First-principles data

crystal & space group & system & measured & functional & remark & result \\
\hline
Pt$_{2}$Se$_{3}$Te & #6 & nanosheet, 3-layer-thick film & - & rVV10 & doubtful & WF 4.57 eV \\
D022 Al$_{3}$Nb & - & Sn$_{\mathrm{Al}}$ center (site 1 of 2), site fraction 1/27 & - & HSE06 & - & electronic DOS in a window of about ±0.4 eV centered on the Fermi energy 0.110 states/eV per atom \\
MoCuO$_{4}$-III & - & Cl$_{\mathrm{O}}$ center (next to 1 Cu and 2 Mo), 6.25% Cl substitution & - & HISS & not the ground state; doubtful: the run may have ended in a false, metastable or unconverged electronic or spin state & calculated widest gap in the density of states around E$_{F}$ 2.945 eV; calculated highest occupied to lowest unoccupied eigenvalue gap 0.000 eV; largest local spin magnetic moment μ$_{spin}$ 0.749 μ_B \\
(10$\bar{1}$0) CrTl$_{2}$NaCl$_{6}$ surface & #164 & 17.9 Å thick layer & - & r2SCAN+rVV10 & - & electron affinity 4.16 eV \\
(010) BiInS$_{2}$ surface & #12 & 7.4 Å thick layer & - & LDA & - & ionization potential (IP) 4.79 eV \\
(110) PtMoTi$_{3}$ surface & #63 & 8.5 Å thick layer & - & TM & - & WF 3.99 eV \\
Hf$_{2}$Si & #140 & Nb$_{\mathrm{Hf}}$ center, 25% Nb substitution & - & r²SCAN & - & lattice constant a 6.440 Å; lattice parameter c 5.172 Å; average bond length at the dopant site (15 nearest neighbors) 3.127 Å; change in average atomic volume -3.561 % \\
BiY$_{8}$Te$_{4}$Se$_{3}$ & #166 & P$_{\mathrm{Se}}$ center, site fraction 1/6 & - & r²SCAN & - & lattice constant a 8.512 Å; lattice parameter c 21.13 Å; average bond length at the dopant site (6 nearest neighbors) 2.747 Å; change in average atomic volume -0.162 % \\
Al$_{2}$CuO$_{4}$ & #141 & Au$_{\mathrm{Cu}}$ center, site fraction 1/4 & - & OFR2 & doubtful: it includes the strain energy of another functional's geometry & substitution energy E$_{sub}$ 2.87 eV \\
MnPd & P4/mmm & - & MnPd (CuAuI type, P4/mmm): ordered moment = 4.4 μB (for Mn, 298 K, neutron diffraction) & BEEF-vdW & not the ground state & electronic DOS in a window of about ±0.4 eV centered on the Fermi energy 0.529 states/eV per atom; degree of spin polarisation around E$_{F}$ -49.73 %; largest local spin magnetic moment μ$_{spin}$ 3.905 μ_B; spin-orbit-induced magnetic anisotropy energy (positive for an easy axis) 0.001 meV atom⁻¹; uniaxial magnetocrystalline anisotropy constant K$_{u}$ (positive for easy axis) 0.006 MJ/m³; element-resolved orbital moment for the most magnetic element 0.009 μ_B \\
Ir$_{2}$WNb & #47 & V$_{\mathrm{Nb}}^{0}$ center, supercell size: 32 atoms, reference: pure elements & - & PBEsol & - & formation energy 3.69 eV \\
(100) SnRbCl$_{3}$ surface & #11 & 5.5 Å thick layer & - & r²SCAN & - & calculated bandgap 3.93 eV \\
ZnRhSb & #216 & Si$_{\mathrm{Sb}}$ center, site fraction 1/8 & - & HSE06 & - & substitution energy E$_{sub}$ 0.35 eV \\
B8 AlP & - & N$_{\mathrm{P}}$ center, site fraction 1/24 & - & MACE-MPA-0 (machine-learned potential) & - & substitution energy E$_{sub}$ -0.38 eV \\
H$_{3}$OBr & - & V$_{\mathrm{Br}}^{0}$ center in a sheet, calculated in a cell of 35 atoms & - & PBEsol & - & total spin magnetic moment of the cell 1 μ_B; largest local spin magnetic moment μ$_{spin}$ 0.034 μ_B \\
(11$\bar{2}$0) NiLaSb surface & #194 & 8.7 Å thick layer & - & r2SCAN+rVV10 & - & ionization potential (IP) 3.89 eV \\